Computed values

Calculations on Sn_Sb in double perovskite Ba2O6SbY (Fm-3m, cubic) (1 in 4) with r2SCAN+rVV10 yield a substitutional energy of 2.05 eV. Calculations on S_Cl (site 2 of 3) in trigonal Cl3H2ILa2 (P3m1, trigonal) (1 in 12) with r2SCAN+D3(BJ) yield a substitutional energy of 3.14 eV. Calculations on H_O in cubic Gd2O3 (1 in 24) with DFT (r2SCAN) yield a substitutional energy of 5.77 eV. Calculations on Ag_Hg in monoclinic CuF5Hg (C2/m, monoclinic) (1 in 4) with vdW-DF2 (remark: doubtful: it includes the strain energy of another functional's geometry) yield a substitutional energy of 0.39 eV. With DFT (r2SCAN), we obtain for Ag_Au in trigonal AuNi2Se3 (P-3m1, trigonal) (1 in 6) a substitutional energy of -0.21 eV. Calculations on Ru_Pd in hexagonal PdTe (1 in 16) with DFT (r2SCAN) yield a substitutional energy of 0.72 eV. Calculations on Sr substituting for Lu in M'-LuTaO4 (P2/c) (1 in 4) with hybrid DFT (HSE06) (remark: doubtful: it includes the strain energy of another functional's geometry) yield a substitutional energy of 5.34 eV. Calculations on Si substituting for As in In3AlAsSb3 (P3m1) (1 in 4) with hybrid DFT (HSE06) yield a substitutional energy of 1.59 eV. Calculations on Pb_Ga in orthorhombic GaMg2N4Sb (Pmn2_1, orthorhombic) (1 in 4) with PET-OMat-S (machine-learned potential) yield a substitutional energy of 3.09 eV. Calculations on Fe substituting for Mo in MoNi5 (F-43m) (1 in 4) with hybrid DFT (HSE06) (remark: doubtful: it includes the strain energy of another functional's geometry) yield a substitutional energy of -2.04 eV. Calculations on Al_In in hexagonal C2InSnTi4 (P-6m2, hexagonal) (1 in 4) with DFT (PBEsol) yield a substitutional energy of 0.06 eV. With DFT (PBEsol), we obtain for Ge_P (6-fold site) in triclinic ordered InP0.5Sb0.5 (P-1, triclinic) (1 in 9) a substitutional energy of 0.44 eV. Calculations on Be substituting for Sn in 4H-SnS2 (P63mc) (1 in 8) with HSE06+D3(BJ) yield a substitutional energy of 0.72 eV. Calculations on La substituting for Ti in rock-salt TiN (Fm-3m) (1 in 27) with WC (remark: doubtful: it includes the strain energy of another functional's geometry) yield a substitutional energy of 4.68 eV. Calculations on Cd_In in tetragonal ordered In0.5Al0.5P (I-42d, tetragonal) (1 in 8) with DFT (LDA) (remark: doubtful: it includes the strain energy of another functional's geometry) yield a substitutional energy of 1.17 eV. With PET-MAD-S 1.6 (machine-learned potential), we obtain for P_As (4-fold site) in orthorhombic As2IrLaRh (Cmme, orthorhombic) (1 in 12) a substitutional energy of -0.69 eV. Calculations on Cd_Au in tetragonal AuLa2Ni4Sb3 (P-4m2, tetragonal) (1 in 4) with hybrid DFT (HSE06) yield a substitutional energy of 0.15 eV. Calculations on In_Sn in tetragonal Mg2ScSn (P4/mmm, tetragonal) (1 in 8) with SOGGA (remark: doubtful: it includes the strain energy of another functional's geometry) yield a substitutional energy of 0.50 eV. Calculations on Pd_Ir in L12 Ir3Ta (1 in 24) with r2SCAN+SOC yield a substitutional energy of 0.66 eV. With hybrid DFT (HSE06), we obtain for Ge substituting for In in Y6PtIn2 (P-62m) (1 in 6) a substitutional energy of -0.52 eV. With DFT (PBEsol), we obtain for La_Ba in monoclinic BaO2Rb2 (C2/m, monoclinic) (1 in 7) a substitutional energy of -3.32 eV. Calculations on Ni_Ru in tetragonal FeMgP2Ru (I-4m2, tetragonal) (1 in 5) with hybrid DFT (HSE06) (remark: doubtful: it includes the strain energy of another functional's geometry) yield a substitutional energy of 0.34 eV. Calculations on Co_Zn (6-fold site) in rhombohedral Au6SnZn8 (R-3, rhombohedral) (1 in 16) with DFT (r2SCAN) (remark: doubtful: it includes the strain energy of another functional's geometry) yield a substitutional energy of 1.74 eV. Calculations on In_Zn in tetragonal SeZn4Zr3 (I4/mcm, tetragonal) (1 in 16) with DFT (r2SCAN) yield a substitutional energy of 0.34 eV. Calculations on Fe_Mo in orthorhombic MoNiRuW (Pmm2, orthorhombic) (1 in 8) with DFT (r2SCAN) yield a substitutional energy of 0.69 eV. Calculations on Br_Se (site 1 of 2) in rhombohedral Hg2S3Se2Zn3 (R3m, rhombohedral) (1 in 8) with SevenNet-l3i5+D3(BJ) (machine-learned potential) yield a substitutional energy of -0.64 eV. Calculations on Ni_Pd in 1T-PdSe2 (1 in 9) with rVV10 yield a substitutional energy of 0.08 eV. With BEEF-vdW, we obtain for Si_Bi in orthorhombic Al2BiLaO6 (Imm2, orthorhombic) (1 in 4) a substitutional energy of 0.00 eV. With hybrid DFT (HSE06), we obtain for Rb_Na in orthorhombic Br4CdNa2 (Cmmm, orthorhombic) (1 in 8) (remark: doubtful: it includes the strain energy of another functional's geometry) a substitutional energy of -0.07 eV. With PET-OMat-S+D3(BJ) (machine-learned potential), we obtain for Se_S in rhombohedral Ge2HgS2 (R-3m, rhombohedral) (1 in 14) a substitutional energy of 0.22 eV. With DFT (r2SCAN), we obtain for Si_Al (13-fold site) in cubic Al16Pt7Ti6 (Fm-3m, cubic) (1 in 16) a substitutional energy of 1.25 eV. Calculations on In_Sn in tetragonal Sn2Ta5V (P-4m2, tetragonal) (1 in 8) with MS1 (remark: doubtful: it includes the strain energy of another functional's geometry) yield a substitutional energy of 0.82 eV.